Relaxed structures from a DFT study of these cases:
- (cyclopentadienyl)tris(dimethylamido)zirconium adsorbed on a full inhibitor layer of (dimethylamino)trimethylsilane (bound by SiMe3(NMe2) + H* → SiC3H9* + C2H7N; 2.5 per nm²) on amorphous HfO2 with 6.7 OH per nm²
- the reaction O-H* + ZrCp(NMe2)3 → O-Zr(C5H5)(NMe2)2* + HNMe2 (ZrCp(NMe2)3 = (cyclopentadienyl)tris(dimethylamido)zirconium) at a full inhibitor layer of (dimethylamino)trimethylsilane (bound by SiMe3(NMe2) + H* → SiC3H9* + C2H7N; 2.5 per nm²) on amorphous HfO2 with 6.7 OH per nm²
- the reaction O-[C3H9Si]* + ZrCp(NMe2)3 → O-Zr(C5H5)(NMe2)2* + [C3H9Si]NMe2 (ZrCp(NMe2)3 = (cyclopentadienyl)tris(dimethylamido)zirconium) at a full inhibitor layer of (dimethylamino)trimethylsilane (bound by SiMe3(NMe2) + H* → SiC3H9* + C2H7N; 2.5 per nm²) on amorphous HfO2 with 6.7 OH per nm²
- (cyclopentadienyl)tris(dimethylamido)zirconium adsorbed on a full inhibitor layer of (dimethylamino)trimethylsilane (bound by SiMe3(NMe2) + H* → SiC3H9* + C2H7N; 2.5 per nm²), less one molecule per cell, on amorphous HfO2 with 6.7 OH per nm²
- the reaction O-H* + ZrCp(NMe2)3 → O-Zr(C5H5)(NMe2)2* + HNMe2 (ZrCp(NMe2)3 = (cyclopentadienyl)tris(dimethylamido)zirconium) at a full inhibitor layer of (dimethylamino)trimethylsilane (bound by SiMe3(NMe2) + H* → SiC3H9* + C2H7N; 2.5 per nm²), less one molecule per cell, on amorphous HfO2 with 6.7 OH per nm²
- the reaction O-[C3H9Si]* + ZrCp(NMe2)3 → O-Zr(C5H5)(NMe2)2* + [C3H9Si]NMe2 (ZrCp(NMe2)3 = (cyclopentadienyl)tris(dimethylamido)zirconium) at a full inhibitor layer of (dimethylamino)trimethylsilane (bound by SiMe3(NMe2) + H* → SiC3H9* + C2H7N; 2.5 per nm²), less one molecule per cell, on amorphous HfO2 with 6.7 OH per nm²

They can include metastable forms and reference structures, such as a clean host or a free molecule. Learned potentials proposed many of the starting structures, and made any amorphous part.

A slab (C20H61Hf28N3O63Si3Zr), relaxed in r2SCAN+rVV10 with the first 49 atoms held:
179
Lattice="11.0452 0 0 -0.3012 10.8186 0 0 0 32.5" pbc="T T F"
H 3.936 6.808 6
O 4.147 7.473 6.655
H 0.503 1.544 7.021
H 2.618 3.776 7.005
O 1.034 0.885 7.479
O 1.971 3.436 7.627
H 6.892 8.544 7.691
O 1.544 9.102 7.869
O 9.528 8.735 8.066
Hf 3.057 7.979 8.209
H 4.377 10.627 8.22
O 2.018 6.307 8.3
O 4.565 9.685 8.312
O 6.901 8.257 8.61
Hf -0.088 9.996 8.559
O 10.165 4.413 8.75
Hf 2.333 1.742 8.914
O 4.261 1.958 8.916
Hf 1.026 4.792 8.981
H 6.879 6.044 8.958
O 9.872 0.572 9.287
O 6.962 5.309 9.578
O 7.571 2.533 9.751
Hf 8.725 8.243 9.782
O 1.72 0.124 9.932
Hf 5.617 9.168 10.042
O 1.548 3.061 10.13
Hf 8.717 4.309 10.109
O 3.958 7.954 10.117
Hf 5.618 2.347 10.356
O 9.403 6.454 10.389
O 10.53 9.066 10.431
O 5.564 0.263 10.567
Hf 8.797 1.012 10.78
O 7.66 9.826 10.836
O 0.983 5.385 10.872
O 5.046 4.194 10.951
O 6.887 7.56 10.973
O 9.74 2.813 11.216
Hf 6.206 5.764 11.69
O 1.466 8.172 11.661
Hf 0.733 10.249 11.7
Hf -0.152 6.857 11.828
Hf 0.517 3.438 11.92
O 7.726 4.499 11.956
O 4.279 2.079 12.061
O 6.846 1.814 12.203
Hf 3.387 7.977 12.179
O 5.192 9.052 12.168
O 9.962 0.187 12.264
O 0.996 1.493 12.349
O 4.174 6.125 12.349
Hf 5.187 0.31 12.647
O 10.282 5.044 12.595
O 2.783 10.194 12.572
Hf 4.036 3.953 12.81
O 9.4 8.105 12.812
Hf 7.375 8.677 12.76
O 2.064 4.022 13.149
O 6.746 6.881 13.476
O 6.724 10.458 13.488
Hf 7.476 3.155 13.58
O 5.802 4.325 13.6
O 0.436 9.91 13.73
O 0.391 6.873 13.917
Hf 10.775 1.07 13.99
O -0.065 3.16 14.2
O 2.991 8.097 14.246
O 8.844 1.755 14.33
Hf 10.237 5.155 14.58
O 4.206 10.81 14.557
Hf 2.25 10.076 14.747
O 3.848 2.783 14.792
O 8.288 4.706 14.847
Hf 10.14 8.613 14.757
O 6.454 1.87 14.887
H 5.719 4.938 14.941
O 7.905 8.747 14.9
O 1.548 1.234 15.067
Hf 1.865 3.346 15.097
Hf 7.877 0.164 15.164
O 3.195 5.221 15.157
Hf 7.473 6.663 15.405
Hf 1.892 6.821 15.381
O 9.598 10.531 15.379
O 9.507 6.841 15.618
O 0.75 5.027 15.829
Hf 4.822 1.464 15.907
O 5.819 5.382 15.861
O 0.978 8.644 15.869
O 3.366 0.001 16.679
O 6.63 0.293 16.845
Hf 4.172 4.878 16.929
O 2.576 3.424 17.148
O 2.934 6.633 17.213
O 6.987 7.309 17.216
H 0.421 1.087 17.326
H 10.618 2.634 17.295
H 2.696 0.15 17.353
O 5.157 2.988 17.361
H 6.046 3.101 17.713
H 6.4 6.801 17.787
C 0.208 1.983 17.91
H 8.288 8.964 17.894
H 9.125 10.535 17.884
H 2.965 7.166 18.012
C 8.378 9.928 18.402
Si 6.723 10.768 18.43
Si 1.71 2.935 18.481
H 5.295 8.794 18.563
H 0.141 10.016 18.603
O 4.848 5.478 18.709
H 10.25 7.829 18.708
H 10.655 1.692 18.78
H 0.381 4.958 18.771
H 0.857 7.22 18.813
H 7.843 2.258 18.942
H 1.819 9.62 19
C 5.37 9.718 19.14
H 4.41 10.236 19.074
H 3.184 1.008 19.173
C 7.16 1.54 19.411
C 1.085 4.413 19.402
C 0.008 7.574 19.416
H 8.761 9.739 19.408
C 0.823 9.814 19.439
C 2.871 1.972 19.576
H 6.19 2.02 19.557
H 3.775 2.567 19.715
H 1.886 5.102 19.676
H 6.925 7.46 19.904
H 10.719 6.743 20.037
H 3.577 8.018 20.035
H 0.906 10.725 20.041
N 0.378 8.702 20.239
H 5.547 9.468 20.188
H 0.569 4.119 20.321
Si 4.964 5.932 20.279
H 7.561 1.319 20.406
H 7.427 5.864 20.448
H 2.436 1.793 20.562
C 6.669 6.642 20.58
H 2.628 6.703 20.729
C 3.62 7.161 20.71
H 9.924 0.517 20.988
H 5.44 3.658 21.209
H 2.95 10.19 21.213
H 3.736 4.086 21.423
C 4.755 4.478 21.438
H 8.127 9.154 21.47
H 6.746 7.009 21.609
H 3.783 7.569 21.712
C 9.556 10.808 21.929
H 10.106 5.191 22.107
H 9.111 6.644 22.214
C 8.765 9.659 22.182
Zr 0.181 8.876 22.274
C 3.065 10.247 22.295
H 4.962 4.8 22.463
H 4.055 9.835 22.542
H 3.384 0.492 22.584
C 9.91 6.091 22.712
N 0.055 6.899 22.847
H 1.398 5.268 22.872
N 2.013 9.52 22.966
C 10.545 0.319 23.118
H 0.189 1.14 23.249
C 1.128 6.152 23.472
C 8.977 9.277 23.525
H 2.022 6.768 23.57
H 9.529 5.747 23.687
H 8.527 8.431 24.023
C 9.887 10.191 24.104
C 2.18 9.553 24.403
H 0.846 5.788 24.472
H 3.132 9.087 24.701
H 2.176 10.579 24.805
H 1.382 8.995 24.904
H 10.251 10.165 25.119

A slab (C20H61Hf28N3O63Si3Zr), relaxed in r2SCAN+rVV10 with the first 49 atoms held:
179
Lattice="11.0452 0 0 -0.3012 10.8186 0 0 0 32.5" pbc="T T F"
H 3.936 6.808 6
O 4.147 7.473 6.655
H 0.503 1.544 7.021
H 2.618 3.776 7.005
O 1.034 0.885 7.479
O 1.971 3.436 7.627
H 6.892 8.544 7.691
O 1.544 9.102 7.869
O 9.528 8.735 8.066
Hf 3.057 7.979 8.209
H 4.377 10.627 8.22
O 2.018 6.307 8.3
O 4.565 9.685 8.312
O 6.901 8.257 8.61
Hf -0.088 9.996 8.559
O 10.165 4.413 8.75
Hf 2.333 1.742 8.914
O 4.261 1.958 8.916
Hf 1.026 4.792 8.981
H 6.879 6.044 8.958
O 9.872 0.572 9.287
O 6.962 5.309 9.578
O 7.571 2.533 9.751
Hf 8.725 8.243 9.782
O 1.72 0.124 9.932
Hf 5.617 9.168 10.042
O 1.548 3.061 10.13
Hf 8.717 4.309 10.109
O 3.958 7.954 10.117
Hf 5.618 2.347 10.356
O 9.403 6.454 10.389
O 10.53 9.066 10.431
O 5.564 0.263 10.567
Hf 8.797 1.012 10.78
O 7.66 9.826 10.836
O 0.983 5.385 10.872
O 5.046 4.194 10.951
O 6.887 7.56 10.973
O 9.74 2.813 11.216
Hf 6.206 5.764 11.69
O 1.466 8.172 11.661
Hf 0.733 10.249 11.7
Hf -0.152 6.857 11.828
Hf 0.517 3.438 11.92
O 7.726 4.499 11.956
O 4.279 2.079 12.061
O 6.846 1.814 12.203
Hf 3.387 7.977 12.179
O 5.192 9.052 12.168
O 9.963 0.182 12.263
O 0.996 1.493 12.348
O 4.174 6.125 12.344
Hf 5.178 0.304 12.643
O 10.284 5.047 12.595
O 2.785 10.193 12.57
Hf 4.038 3.956 12.807
O 9.402 8.103 12.802
Hf 7.378 8.691 12.756
O 2.069 4.02 13.149
O 6.74 6.889 13.471
O 6.711 10.463 13.493
Hf 7.485 3.15 13.581
O 5.807 4.318 13.589
O 0.438 9.912 13.732
O 0.384 6.882 13.925
Hf 10.776 1.068 13.991
O -0.065 3.161 14.193
O 2.99 8.104 14.249
O 8.848 1.744 14.313
O 4.501 0.016 14.556
Hf 10.235 5.159 14.58
O 3.86 2.8 14.812
O 8.292 4.695 14.837
Hf 10.137 8.611 14.755
Hf 2.249 10.078 14.755
O 6.478 1.889 14.934
H 5.741 4.885 14.938
O 7.927 8.759 14.87
O 1.55 1.24 15.068
Hf 1.864 3.343 15.095
Hf 7.887 0.156 15.168
O 3.214 5.245 15.15
Hf 7.449 6.66 15.381
Hf 1.891 6.826 15.394
O 9.606 10.534 15.396
O 9.485 6.841 15.623
O 0.757 5.032 15.814
Hf 4.829 1.469 15.917
O 5.843 5.32 15.861
O 0.981 8.649 15.874
O 3.371 0.011 16.68
O 6.651 0.237 16.849
Hf 4.168 4.877 16.917
O 2.563 3.422 17.141
O 6.819 7.441 17.08
H 0.085 1.383 17.211
H 10.455 3.028 17.165
O 2.878 6.579 17.25
H 2.728 0.174 17.376
O 5.117 2.972 17.431
H 6.17 6.975 17.624
H 6.032 3.074 17.719
C -0.039 2.309 17.779
H 8.378 8.849 17.846
H 2.855 7.068 18.079
H 7.646 4.029 18.233
H 9.097 10.441 18.229
Si 1.581 2.992 18.418
H 4.996 8.68 18.383
Si 6.642 10.55 18.413
C 8.311 9.725 18.49
H 10.373 2.084 18.643
O 5.014 5.655 18.575
H 8.236 5.615 18.678
H 0.792 5.285 18.86
H 4.302 10.224 18.884
C 5.173 9.571 18.986
H 3.508 1.587 19.123
C 7.709 4.736 19.065
H 7.873 1.896 19.231
H 1.983 0.683 19.293
H -0.098 9.44 19.258
C 2.457 1.662 19.412
C 1.275 4.501 19.448
C 7.067 1.223 19.533
H 8.499 9.396 19.517
H 6.14 1.795 19.579
H 2.567 9.34 19.581
H 8.342 4.281 19.833
Si 6.066 5.311 19.783
H 2.204 4.912 19.852
C 0.437 8.756 19.9
H 5.259 9.285 20.036
C 1.845 8.699 20.063
H 6.953 7.593 20.158
H 0.627 4.268 20.296
H 4.781 3.258 20.379
H 2.424 1.883 20.481
H 7.291 0.892 20.552
C -0.132 7.745 20.702
H 10.277 1.598 20.771
C 6.491 6.83 20.789
H 9.858 7.529 20.797
C 5.258 4.071 20.929
C 2.144 7.644 20.956
H 9.52 10.736 21.082
H 5.618 7.27 21.276
H 3.13 7.355 21.289
C 0.923 7.068 21.365
C 10.232 0.817 21.549
H 4.478 4.571 21.511
H 5.967 3.63 21.634
H 7.206 6.562 21.573
H 3.427 10.683 21.603
N 0.481 0.559 22.135
H 1.069 2.595 22.071
H 0.818 6.247 22.058
H 9.501 1.162 22.3
Zr 0.926 9.441 22.339
H 4.597 9.646 22.438
C 3.767 10.354 22.592
C 1.001 1.747 22.773
H 4.483 0.422 23.096
H 9.976 6.783 23.133
H 1.998 1.565 23.179
N 2.683 9.77 23.351
H 0.353 2.082 23.601
N 10.723 8.639 23.768
C 9.872 7.49 23.954
H 8.812 7.782 24.014
H 3.918 8.545 24.554
C 3.119 9.298 24.643
H 0.151 10.455 24.744
H 10.11 6.961 24.889
C 10.536 9.588 24.855
H 9.503 9.963 24.9
H 2.288 8.842 25.183
H 3.517 10.119 25.257
H 10.766 9.128 25.828

A slab (C20H61Hf28N3O63Si3Zr), relaxed in r2SCAN+rVV10 with the first 49 atoms held:
179
Lattice="11.0452 0 0 -0.3012 10.8186 0 0 0 32.5" pbc="T T F"
H 3.936 6.808 6
O 4.147 7.473 6.655
H 0.503 1.544 7.021
H 2.618 3.776 7.005
O 1.034 0.885 7.479
O 1.971 3.436 7.627
H 6.892 8.544 7.691
O 1.544 9.102 7.87
O 9.528 8.735 8.066
Hf 3.057 7.979 8.209
H 4.377 10.627 8.22
O 2.018 6.307 8.3
O 4.565 9.685 8.312
O 6.901 8.257 8.61
Hf -0.088 9.996 8.559
O 10.165 4.413 8.75
Hf 2.333 1.742 8.914
O 4.261 1.958 8.916
Hf 1.026 4.792 8.981
H 6.879 6.044 8.958
O 9.872 0.572 9.287
O 6.962 5.309 9.578
O 7.571 2.533 9.751
Hf 8.725 8.243 9.782
O 1.72 0.124 9.932
Hf 5.617 9.168 10.042
O 1.548 3.061 10.13
Hf 8.717 4.309 10.109
O 3.958 7.954 10.117
Hf 5.618 2.347 10.356
O 9.403 6.454 10.389
O 10.53 9.066 10.431
O 5.564 0.263 10.567
Hf 8.797 1.012 10.78
O 7.66 9.826 10.836
O 0.983 5.385 10.872
O 5.046 4.194 10.951
O 6.887 7.56 10.973
O 9.74 2.813 11.216
Hf 6.206 5.764 11.69
O 1.466 8.172 11.661
Hf 0.733 10.249 11.7
Hf -0.152 6.857 11.828
Hf 0.517 3.438 11.92
O 7.726 4.499 11.956
O 4.279 2.079 12.061
O 6.846 1.814 12.203
Hf 3.387 7.977 12.179
O 5.192 9.052 12.168
O 9.969 0.183 12.259
O 4.17 6.124 12.343
O 1 1.494 12.351
Hf 5.178 0.304 12.642
O 10.283 5.046 12.591
O 2.785 10.194 12.569
Hf 4.035 3.957 12.804
O 9.402 8.106 12.808
Hf 7.374 8.677 12.762
O 2.066 4.015 13.151
O 6.74 6.88 13.471
O 6.717 10.459 13.49
Hf 7.482 3.154 13.578
O 5.803 4.319 13.586
O 0.44 9.914 13.733
O 0.397 6.878 13.916
Hf 10.778 1.071 13.99
O -0.064 3.163 14.197
O 8.85 1.75 14.306
O 2.996 8.106 14.252
O 4.501 0.011 14.554
Hf 10.245 5.158 14.576
O 3.857 2.802 14.829
O 8.298 4.699 14.84
Hf 10.141 8.613 14.755
Hf 2.248 10.08 14.755
O 6.48 1.89 14.925
H 5.713 4.926 14.915
O 7.912 8.744 14.891
O 1.54 1.241 15.08
Hf 1.862 3.346 15.106
O 3.206 5.236 15.148
Hf 7.884 0.166 15.159
Hf 7.478 6.642 15.395
Hf 1.896 6.824 15.393
O 9.6 10.533 15.385
O 9.51 6.84 15.613
O 0.758 5.039 15.818
O 5.819 5.352 15.842
Hf 4.834 1.462 15.916
O 0.983 8.648 15.872
O 3.359 0.028 16.679
O 6.611 0.227 16.814
Hf 4.172 4.861 16.915
H 10.98 1.626 17.24
O 2.536 3.437 17.16
O 2.914 6.583 17.243
O 7.011 7.258 17.204
H 2.699 0.234 17.348
O 5.097 2.95 17.437
H 10.375 3.301 17.35
H 8.469 8.998 17.597
H 6.296 6.848 17.708
H 4.954 8.573 17.741
H 5.982 3.035 17.809
C 10.922 2.515 17.877
H 2.906 7.075 18.07
H 7.614 3.79 18.348
Si 6.526 10.377 18.33
C 8.257 9.693 18.407
H 8.986 10.511 18.399
Si 1.563 3.073 18.467
O 5.032 5.588 18.591
C 5.097 9.223 18.603
H 4.206 9.846 18.695
H 10.328 2.244 18.758
H 8.241 5.368 18.759
H 0.931 5.405 18.982
H 1.839 0.702 19.202
H 3.402 1.547 19.196
C 7.67 4.523 19.158
H 8.395 9.133 19.335
H -0.221 9.28 19.35
C 2.337 1.653 19.421
H 7.501 1.683 19.438
C 1.414 4.59 19.527
H 5.194 8.609 19.499
H 2.447 9.186 19.453
C 6.731 0.924 19.599
H 5.758 1.42 19.597
Si 6.037 5.185 19.822
H 2.39 4.948 19.865
H 8.259 4.069 19.961
C 0.363 8.68 20.031
C 1.774 8.626 20.084
H 7.048 7.408 20.234
H 4.676 3.172 20.372
H 0.817 4.386 20.42
H 2.245 1.798 20.501
H 6.883 0.517 20.603
H 9.637 1.031 20.66
C 6.511 6.678 20.845
C 5.157 3.97 20.941
H 3.848 10.219 20.914
C -0.142 7.802 21.016
C 2.145 7.713 21.101
H 9.859 7.616 21.231
H 9.141 10.166 21.174
H 5.651 7.174 21.3
H 3.155 7.459 21.388
C 9.707 0.346 21.521
H 4.375 4.483 21.509
H 5.839 3.505 21.658
H 7.177 6.366 21.656
C 0.959 7.204 21.678
H 4.614 0.863 21.787
H 0.243 2.444 21.823
C 4.034 10.624 21.907
N 11.022 0.362 22.114
H 8.937 0.666 22.241
H 4.915 10.108 22.325
Zr 1.021 9.638 22.386
H 0.899 6.483 22.481
C 0.287 1.684 22.621
N 2.877 10.482 22.762
H 1.289 1.716 23.054
H 10.615 1.994 23.397
H 3.692 1.313 23.986
C 3.462 0.239 24.066
N 0.459 9.104 24.293
H 2.204 7.938 24.441
H 9.699 10.139 24.477
H 4.037 10.579 24.532
H 2.612 0.122 24.74
C 1.285 8.149 24.999
C 10.3 9.414 25.027
H 0.768 7.191 25.168
H 9.683 8.519 25.205
H 1.588 8.533 25.985
H 10.533 9.841 26.015

A slab (C9H38Hf28O63Si3), relaxed in r2SCAN+rVV10 with the first 49 atoms held:
141
Lattice="11.0452 0 0 -0.3012 10.8186 0 0 0 30" pbc="T T F"
H 3.936 6.808 6
O 4.147 7.473 6.655
H 0.503 1.544 7.021
H 2.618 3.776 7.005
O 1.034 0.885 7.479
O 1.971 3.436 7.627
H 6.892 8.544 7.691
O 1.544 9.102 7.87
O 9.528 8.735 8.066
Hf 3.057 7.979 8.209
H 4.377 10.627 8.22
O 2.018 6.307 8.3
O 4.565 9.685 8.312
O 6.901 8.257 8.61
Hf -0.088 9.996 8.559
O 10.165 4.413 8.75
Hf 2.333 1.742 8.914
O 4.261 1.958 8.916
Hf 1.026 4.792 8.981
H 6.879 6.044 8.958
O 9.872 0.572 9.287
O 6.962 5.309 9.578
O 7.571 2.533 9.751
Hf 8.725 8.243 9.782
O 1.72 0.124 9.932
Hf 5.617 9.168 10.042
O 1.548 3.061 10.13
Hf 8.717 4.309 10.109
O 3.958 7.954 10.117
Hf 5.618 2.347 10.356
O 9.403 6.454 10.389
O 10.53 9.066 10.431
O 5.564 0.263 10.567
Hf 8.797 1.012 10.78
O 7.66 9.826 10.836
O 0.983 5.385 10.872
O 5.046 4.194 10.951
O 6.887 7.56 10.973
O 9.74 2.813 11.216
Hf 6.206 5.764 11.69
O 1.466 8.172 11.661
Hf 0.733 10.249 11.7
Hf -0.152 6.857 11.828
Hf 0.517 3.438 11.92
O 7.726 4.499 11.956
O 4.279 2.079 12.061
O 6.846 1.814 12.203
Hf 3.387 7.977 12.179
O 5.192 9.052 12.168
O 9.961 0.182 12.264
O 4.172 6.122 12.345
O 0.994 1.492 12.351
Hf 5.177 0.305 12.643
O 10.287 5.045 12.596
O 2.784 10.194 12.568
Hf 4.037 3.958 12.809
O 9.403 8.102 12.799
Hf 7.379 8.694 12.753
O 2.068 4.002 13.154
O 6.738 6.891 13.469
O 6.709 10.463 13.494
Hf 7.489 3.145 13.582
O 5.808 4.31 13.588
O 0.439 9.914 13.733
O 0.383 6.883 13.921
Hf 10.777 1.069 13.994
O -0.067 3.162 14.205
O 2.995 8.108 14.245
O 8.849 1.739 14.312
O 4.497 0.021 14.554
Hf 10.236 5.159 14.581
O 8.295 4.694 14.83
Hf 10.137 8.61 14.754
Hf 2.249 10.081 14.758
O 6.484 1.886 14.94
O 3.863 2.803 14.856
H 5.762 4.865 14.926
O 7.933 8.762 14.862
O 1.543 1.242 15.084
Hf 1.862 3.343 15.11
O 3.213 5.236 15.13
Hf 7.889 0.149 15.169
Hf 7.445 6.661 15.373
Hf 1.898 6.827 15.381
O 9.609 10.533 15.399
O 9.481 6.841 15.624
O 0.76 5.043 15.816
Hf 4.844 1.454 15.931
O 5.86 5.301 15.852
O 0.987 8.644 15.87
O 3.376 0.001 16.682
O 6.648 0.215 16.848
Hf 4.18 4.859 16.891
O 6.767 7.474 17.038
O 2.537 3.457 17.168
O 2.925 6.594 17.214
H -0.025 1.662 17.254
H 2.739 0.155 17.385
H 10.367 3.312 17.426
O 5.103 2.954 17.451
H 6.129 6.997 17.586
H 6.001 3.041 17.79
C 10.944 2.527 17.922
H 8.329 8.784 17.946
H 3.035 7.13 18.002
H 7.636 4.114 18.119
H 9.113 10.375 18.116
Si 6.667 10.573 18.425
Si 1.579 3.118 18.488
O 5.007 5.659 18.548
C 8.323 9.721 18.502
H 8.236 5.683 18.61
H 5.073 8.673 18.571
H 10.373 2.205 18.799
H 0.926 5.447 18.943
H 4.299 10.222 18.917
H 7.908 1.97 19.042
C 7.72 4.789 18.976
C 5.203 9.629 19.078
H 1.974 0.759 19.224
H 3.462 1.716 19.322
C 7.157 1.297 19.464
C 2.382 1.742 19.479
C 1.419 4.66 19.518
H 8.573 9.502 19.544
H 6.227 1.85 19.588
H 8.369 4.309 19.712
Si 6.088 5.335 19.739
H 2.395 5.034 19.839
H 6.944 7.627 20.127
H 5.301 9.45 20.15
H 4.838 3.263 20.357
H 0.825 4.467 20.415
H 7.5 1.023 20.467
H 2.209 1.879 20.549
C 6.481 6.855 20.744
C 5.326 4.076 20.896
H 5.589 7.277 21.212
H 4.562 4.566 21.506
H 7.185 6.597 21.541
H 6.061 3.638 21.575

A slab (C20H61Hf28N3O63Si3Zr), relaxed in r2SCAN+rVV10 with the first 49 atoms held:
179
Lattice="11.0452 0 0 -0.3012 10.8186 0 0 0 32.5" pbc="T T F"
H 3.936 6.808 6
O 4.147 7.473 6.655
H 0.503 1.544 7.021
H 2.618 3.776 7.005
O 1.034 0.885 7.479
O 1.971 3.436 7.627
H 6.892 8.544 7.691
O 1.544 9.102 7.869
O 9.528 8.735 8.066
Hf 3.057 7.979 8.209
H 4.377 10.627 8.22
O 2.018 6.307 8.3
O 4.565 9.685 8.312
O 6.901 8.257 8.61
Hf -0.088 9.996 8.559
O 10.165 4.413 8.75
Hf 2.333 1.742 8.914
O 4.261 1.958 8.916
Hf 1.026 4.792 8.981
H 6.879 6.044 8.958
O 9.872 0.572 9.287
O 6.962 5.309 9.578
O 7.571 2.533 9.751
Hf 8.725 8.243 9.782
O 1.72 0.124 9.932
Hf 5.617 9.168 10.042
O 1.548 3.061 10.13
Hf 8.717 4.309 10.109
O 3.958 7.954 10.117
Hf 5.618 2.347 10.356
O 9.403 6.454 10.389
O 10.53 9.066 10.431
O 5.564 0.263 10.567
Hf 8.797 1.012 10.78
O 7.66 9.826 10.836
O 0.983 5.385 10.872
O 5.046 4.194 10.951
O 6.887 7.56 10.973
O 9.74 2.813 11.216
Hf 6.206 5.764 11.69
O 1.466 8.172 11.661
Hf 0.733 10.249 11.7
Hf -0.152 6.857 11.828
Hf 0.517 3.438 11.92
O 7.726 4.499 11.956
O 4.279 2.079 12.061
O 6.846 1.814 12.203
Hf 3.387 7.977 12.179
O 5.192 9.052 12.168
O 9.974 0.183 12.246
O 1.002 1.511 12.357
O 4.152 6.124 12.373
Hf 5.177 0.31 12.63
O 10.303 5.044 12.617
O 2.783 10.182 12.558
Hf 4.037 3.936 12.788
O 9.39 8.105 12.76
Hf 7.359 8.695 12.764
O 2.074 4.09 13.244
O 6.73 6.887 13.48
O 6.654 10.467 13.507
Hf 7.449 3.172 13.603
O 5.788 4.351 13.568
O 0.426 9.915 13.723
O 0.379 6.916 13.931
Hf 10.736 1.054 13.977
O -0.076 3.13 14.245
O 8.809 1.714 14.266
O 2.982 8.125 14.255
O 4.404 0.24 14.501
Hf 10.284 5.161 14.595
Hf 10.079 8.603 14.714
Hf 2.254 10.123 14.731
O 3.846 3.005 14.837
O 8.342 4.64 14.827
O 7.944 8.798 14.811
O 6.449 1.96 14.988
O 1.555 1.2 15.054
Hf 7.862 0.144 15.162
Hf 1.853 3.221 15.159
H 5.654 4.714 15.31
Hf 7.354 6.551 15.383
O 9.594 10.546 15.386
Hf 1.863 6.977 15.473
O 9.437 6.83 15.569
O 0.931 5.047 15.731
O 0.964 8.709 15.884
Hf 4.798 1.571 15.968
O 5.907 5.201 16.12
O 3.315 6.107 16.484
O 3.194 10.759 16.652
O 6.609 0.226 16.823
O 6.644 7.644 16.863
H 10.989 1.116 17.209
H 8.964 1.95 17.208
O 2.569 3.13 17.17
H 8.482 4.921 17.537
H 6.163 7.156 17.545
H 2.816 10.531 17.507
O 5.146 2.902 17.615
H 1.23 0.04 17.683
H 6.094 3.078 17.688
Hf 4.209 4.88 17.726
H 9.196 9.899 17.831
H 1.198 6.393 17.894
C 0.691 0.937 17.982
H 10.791 3.844 17.975
H 8.696 6.627 17.975
C 8.395 1.933 18.147
H 3.449 7.922 18.105
H 7.828 2.862 18.176
Si 7.404 0.348 18.283
H 7.861 8.826 18.276
Si 1.678 2.46 18.418
C 8.595 5.618 18.375
C 1.333 7.284 18.497
C 8.331 9.787 18.491
C 2.524 8.051 18.648
O 5.757 5.591 18.791
H 0.141 0.678 18.895
H 9.131 1.995 18.948
C 0.35 3.676 18.871
H 9.537 5.369 18.866
H 0.728 4.644 19.19
O 3.113 5.208 19.331
C 0.368 7.792 19.39
H 3.352 1.038 19.515
H 10.411 7.414 19.525
H 8.716 9.784 19.516
H 5.173 10.327 19.498
H 10.724 3.285 19.635
Si 7.18 5.512 19.585
C 2.27 9.024 19.634
C 6.153 0.351 19.652
H 5.558 1.263 19.659
C 2.829 1.952 19.799
H 3.588 2.699 20.026
H 2.978 9.748 20.004
C 0.951 8.86 20.098
H 6.714 3.111 20.251
H 7.225 7.89 20.348
H 8.39 3.559 20.534
H 6.618 0.23 20.633
C 7.362 3.922 20.587
H 4.918 8.488 20.594
H 2.263 1.718 20.707
Zr 2.324 6.527 20.688
C 7.367 6.909 20.802
H 4.819 4.582 20.869
H 0.474 9.451 20.866
H 8.373 6.88 21.229
H 9.963 5.059 21.29
H 2.655 3.857 21.383
H 0.336 4.056 21.587
H 7.139 4.105 21.64
H 6.657 6.804 21.623
C 4.595 8.569 21.632
H 4.185 9.584 21.79
C 4.524 4.382 21.895
C 10.852 4.949 21.93
N 0.659 6.108 21.903
N 3.072 4.539 22.011
N 3.643 7.541 21.958
H 10.166 7.579 22.107
H 4.852 3.376 22.186
H 5.496 8.498 22.258
H 5.004 5.116 22.543
C 0.036 7.212 22.6
H 0.719 8.058 22.691
H 10.481 4.742 22.947
C 2.651 4.216 23.381
C 3.377 7.56 23.382
H 1.6 4.449 23.52
H 2.833 3.16 23.612
H 2.571 6.876 23.646
H 10.803 6.913 23.623
H 3.085 8.567 23.727
H 4.269 7.277 23.966
H 3.233 4.817 24.078
